First-principles data

Pd6Ag2B (palladium silver boride) (Fm-3m) was studied in LDA, where its electronic density of states near the Fermi level (within about 0.2 eV) equals 0.429 states/eV per atom.
Within WC, Np (P4/nmm) (+2.4% biaxial strain in the (001) plane) is found to have an electronic density of states near the Fermi level (within about 0.2 eV) of 2.555 states/eV per atom and a mean Fermi velocity ⟨vF⟩ of 1.827 10⁵ m/s.
the Co-Al compound Co5Al (P-62m) (+2% biaxial strain in the (0001) plane, other dimensions held) was studied in LDA, where its electronic density of states near the Fermi level (within about 0.2 eV) equals 1.282 states/eV per atom, its spin polarization P close to the Fermi level equals -60.28 %, its largest on-site spin moment equals 1.370 μB, its strain energy per atom equals 13.30 meV/atom and its mean biaxial stress (tension positive) equals 10.24 GPa.
the Mg-Ni-In compound Mg5NiIn (P4/mmm) (+1.5% biaxial strain in the (001) plane) was studied in GGA-PBEsol, where its electronic density of states near the Fermi level (within about 0.2 eV) equals 0.399 states/eV per atom and its mean biaxial stress (tension positive) equals 0.950 GPa.
PdPtNi4B2 (palladium platinum nickel boride) (Amm2) (+1.6% biaxial strain in the (001) plane, other dimensions held) was studied in OFR2, where its electronic density of states near the Fermi level (within about 0.2 eV) equals 0.680 states/eV per atom.
Within vdW-DF2, the W-Mo-Ir-Cu compound WMoIrCu (Pmm2) (+2% uniaxial strain along [010], other dimensions held) is found to have an electronic density of states near the Fermi level (within about 0.2 eV) of 0.689 states/eV per atom and a mean Fermi velocity ⟨vF⟩ of 4.162 10⁵ m/s.
Within LAK, the Cu-Ni compound Cu3Ni (P63/mmc) (on the lattice of Cu3Al) is found to have an electronic density of states near the Fermi level (within about 0.2 eV) of 0.487 states/eV per atom.
Within r²SCAN, the Ca-Au-Ga compound Ca2Au3Ga (R-3m) is found to have an electronic density of states near the Fermi level (within about 0.2 eV) of 0.466 states/eV per atom.
Ta2V3W (R-3m) (+2% biaxial strain in the (11-20) plane) was studied in LDA (VWN) (remark: doubtful: the average over energy may be far from the value at the Fermi level itself, and can even change the other way), where its electronic density of states near the Fermi level (within about 0.2 eV) equals 0.577 states/eV per atom.
chalcopyrite CuTe2Tl (on the lattice of CuInTe2) was studied in r²SCAN, where its electronic density of states near the Fermi level (within about 0.2 eV) equals 0.065 states/eV per atom.
Within r²SCAN, CNS2Y4 (P2/m) (+1.6% biaxial strain in the (001) plane) is found to have an electronic density of states near the Fermi level (within about 0.2 eV) of 0.212 states/eV per atom, a strain energy per atom of 7.135 meV/atom and a mean biaxial stress (tension positive) of 3.811 GPa.
Within AM05, In2SnSe (Pmn21) is found to have an electronic density of states near the Fermi level (within about 0.2 eV) of 0.116 states/eV per atom.